Calculated properties

- monoclinic zirconium dioxide (space group P21/c), oxygen self-interstitial, charge -1, spin 1/2, about C1 symmetry, nucleus: Zr with 8 O at 2.07 to 2.36 Å, 2.21 Å from the atom with the most spin: r²SCAN on HSE06 geometries (remark: this charge is never the stable one; the isotropic part is numerically unsure by about 3 MHz; the isotropic part lacks core polarization; in a test radical the isotropic part was over 25% off the all-electron value) ⁹¹Zr Fermi contact term A_iso 11.0 MHz
- HfZrO4 (HZO) (space group Pc), fluorine-hydrogen pair (F_O–H_i), polar orthorhombic phase, Hf and Zr in alternate (001) planes, charge +1, spin 1/2, on the O site with 1 Hf and 2 Zr at a mean 2.11 Å, about C1 symmetry, nucleus: Zr with 7 O at 2.07 to 2.21 Å, 3.34 Å from the atom with the most spin: PBEsol on HSE06 geometries (remark: hardly checked against measurements for such a metal; this charge is never the stable one; much of the isotropic part may be the PAW potential's error; the isotropic part is numerically unsure by about 3 MHz; the orbital term is left out, and may be large; the isotropic part lacks core polarization) ⁹¹Zr Fermi contact term A_iso 18.4 MHz